Simulation summary

* AlSc$_6$N$_7$ in Immm, (001) biaxial strain, ε = -0.8%: r²SCAN+rVV10 strain energy per atom 2.274 meV/atom, avg. in-plane stress (+ = tension) -4.224 GPa
* GaAl3N4 in R3m, +1% biaxial strain in the (0001) plane: CHGNet 0.3.0+D3(BJ) (machine-learned potential) strain energy per atom 2.637 meV/atom, avg. in-plane stress (+ = tension) 3.943 GPa
* CrW$_2$Se$_4$Te$_2$ in P3m1, [0001] axis strained by -3.6%, remaining dimensions unchanged: r²SCAN+rVV10 (remark: not the ground state; doubtful) strain energy per atom 4.841 meV/atom, uniaxial tensile stress (negative in compression) -2.169 GPa
* 4H-Ge, [11-20] axis strained by -2.4%, remaining dimensions unchanged: DFT-r2SCAN strain energy per atom 6.577 meV/atom, uniaxial tensile stress (negative in compression) -3.950 GPa
* SrH$_2$PbO$_2$BrCl in Cm, uniaxial strain ∥ [100]: +3%: DFT-r2SCAN strain energy per atom 1.727 meV/atom, uniaxial tensile stress (negative in compression) 0.963 GPa
* ordered Ge$_{0.25}$Si$_{0.75}$ in R3m, (0001) biaxial strain, ε = -1.6%: Tersoff (force field) strain energy per atom 7.017 meV/atom, avg. in-plane stress (+ = tension) -3.467 GPa
* cubic perovskite HgCsF$_3$, (111) biaxial strain, ε = -3.6%: DFT (LDA) strain energy per atom 9.676 meV/atom, avg. in-plane stress (+ = tension) -2.220 GPa
* ordered In$_{0.25}$Al$_{0.75}$N in P3m1, uniaxial strain ∥ [0001]: +2%: DFT-PBEsol strain energy per atom 4.333 meV/atom, uniaxial tensile stress (negative in compression) 6.150 GPa
* delafossite GaAgO$_2$ in R-3m, (0001) biaxial strain, ε = -2%: PET-OMAD-S (machine-learned potential) strain energy per atom 9.182 meV/atom, avg. in-plane stress (+ = tension) -6.418 GPa
* ordered In$_{0.25}$Ga$_{0.75}$P$_{0.75}$As$_{0.25}$ in R3m, (0001)-plane biaxial strain: -1.5%, cell clamped out of plane: rVV10 strain energy per atom 5.550 meV/atom, avg. in-plane stress (+ = tension) -2.555 GPa
* BaS$_2$ in Immm, (010) biaxial strain, ε = +3.6%: GAM strain energy per atom 11.80 meV/atom, avg. in-plane stress (+ = tension) 1.592 GPa
* Ga$_4$In$_2$NP$_4$As in P1, (100) biaxial strain, ε = -0.5%: DFT-r2SCAN strain energy per atom 0.506 meV/atom, avg. in-plane stress (+ = tension) -0.799 GPa
* elpasolite BiAgCs$_2$Cl$_6$, (001) biaxial strain, ε = -0.8%: r²SCAN+D3(BJ)-ATM strain energy per atom 0.710 meV/atom, avg. in-plane stress (+ = tension) -0.468 GPa
* cubic InN, uniaxial strain ∥ [111]: -2.4%: DFT (LDA) strain energy per atom 5.825 meV/atom, uniaxial tensile stress (negative in compression) -4.938 GPa
* InGeGaTe$_3$ in I4mm, (100) biaxial strain, ε = -1%: r²SCAN+SOC strain energy per atom 1.027 meV/atom, avg. in-plane stress (+ = tension) -0.640 GPa
* Ga$_7$N$_2$P$_2$As$_3$ in R3m, (0001) biaxial strain, ε = +0.75%: DFT-HSE06 strain energy per atom 1.282 meV/atom, avg. in-plane stress (+ = tension) 1.389 GPa